Calculated properties

Q: What does PET-OMat-S (machine-learned potential) give for tetragonal Au2AgGa (space group P4/mmm)?
A: The formation energy is -0.11 eV per atom.

Q: What does r2SCAN give for cubic Mo6RhCu (space group Pm-3) (remark: doubtful: it includes the strain energy of another functional's geometry)?
A: The formation energy is 0.08 eV per atom.

Q: What does LAK give for trigonal MgLaNi2Si2 (space group P-3m1)?
A: The formation energy is -0.56 eV per atom.

Q: What does PBEsol give for trigonal C5Ge4Si3 (space group P3m1)?
A: The formation energy is 0.56 eV per atom.

Q: What does SCAN+rVV10 give for tetragonal Cu2ZnBr4 (space group I-42m)?
A: The formation energy is -0.74 eV per atom.

Task: estimate the MACE-MPA-0 (machine-learned potential) result for YNb2B6 (space group P6/mmm).
Answer: formation energy -0.71 eV per atom

In the lab, ZnP2 (phase not stated) shows a formation enthalpy of -101.7 kJ/mol, or -0.3513 eV/atom (298 K, relative to white phosphorus).
Q: What does r2SCAN+rVV10 give for trigonal zinc diphosphide (ZnP2) (space group P-3m1)?
A: The formation energy is 0.11 eV per atom.

Task: estimate the LDA result for trigonal Pb2SnS2Se (space group P3m1).
Answer: formation energy -0.55 eV per atom

Task: estimate the PBEsol result for tetragonal Zn5Tl2S8 (space group I-4m2).
Answer: formation energy -0.57 eV per atom

Task: estimate the HSE06+D3(BJ) result for orthorhombic Cu2VTe2S2 (space group Cmm2).
Answer: formation energy -0.35 eV per atom

Q: What does r2SCAN give for tetragonal LiYTe2 (space group I4_1/amd)?
A: The formation energy is -1.52 eV per atom.

Task: estimate the PET-MAD-S 1.6 (machine-learned potential) result for monoclinic Na2ZnGeSe4 (space group Pc).
Answer: formation energy -0.87 eV per atom

Q: What does r2SCAN give for tetragonal NaCuC2 (space group P4/mmm)?
A: The formation energy is 0.23 eV per atom.

Q: What does HSE06 give for rhombohedral MgSnAsSb (space group R3m) (remark: doubtful: it includes the strain energy of another functional's geometry)?
A: The formation energy is -0.31 eV per atom.

Q: What does optB88-vdW give for orthorhombic NbVWSi6 (space group Fmm2) (remark: doubtful: it includes the strain energy of another functional's geometry)?
A: The formation energy is -0.22 eV per atom.

Q: What does MS-PBEl give for trigonal NbWSe2Te2 (space group P3m1) (remark: doubtful: it includes the strain energy of another functional's geometry)?
A: The formation energy is -0.43 eV per atom.

Task: estimate the PBEsol result for orthorhombic ordered In0.5Ga0.5P0.75Sb0.25 (space group Cmm2).
Answer: formation energy -0.18 eV per atom

Task: estimate the LDA result for tetragonal MgAl2Te4 (space group I-4).
Answer: formation energy -0.53 eV per atom

Q: What does LDA give for SiGe3Cl8 (space group Pm)?
A: The formation energy is -0.96 eV per atom.

Q: What does rev-vdW-DF2 give for tetragonal Zr3Pd4As4 (space group I-42m)?
A: The formation energy is -0.69 eV per atom.

Task: estimate the PET-MAD-S 1.6 (machine-learned potential) result for CsKAgF5 (space group Pmmm).
Answer: formation energy -2.16 eV per atom

Q: What does PBEsol give for monoclinic TiTaIr2 (space group Pm)?
A: The formation energy is -0.69 eV per atom.

Q: What does AM05 give for orthorhombic CdSnAsSb (space group I2_12_12_1) (remark: doubtful: it includes the strain energy of another functional's geometry)?
A: The formation energy is -0.04 eV per atom.

Task: estimate the PBEsol result for hexagonal PtAg5 (space group P-62m).
Answer: formation energy 0.01 eV per atom

Task: estimate the LAK result for NaAgTe (space group P63/mmc).
Answer: formation energy -0.60 eV per atom

Task: estimate the PBEsol result for monoclinic Cd3AsBr3 (space group Pm).
Answer: formation energy -0.63 eV per atom

Q: What does PBEsol give for cubic Cu7Ag (space group Fm-3m)?
A: The formation energy is 0.06 eV per atom.

Task: estimate the PET-OMAD-S (machine-learned potential) result for tetragonal WCu2Al (space group P4/mmm) (remark: doubtful: it relaxed to a cell whose proportions differ from the given one's by over 8%).
Answer: formation energy 0.07 eV per atom

Task: estimate the HSE06 result for cubic NaRa2O6Br (space group Fm-3m).
Answer: formation energy -1.30 eV per atom

Task: estimate the r2SCAN+rVV10 result for NaIrSe2 (space group R-3m).
Answer: formation energy -0.72 eV per atom

Task: estimate the RPA@r2SCAN result for orthorhombic NbWIr2 (space group Pmmm).
Answer: formation energy -0.42 eV per atom

Task: estimate the vdW-DF-cx result for HfTaTiSi6 (space group P2) (remark: doubtful: it includes the strain energy of another functional's geometry).
Answer: formation energy -0.57 eV per atom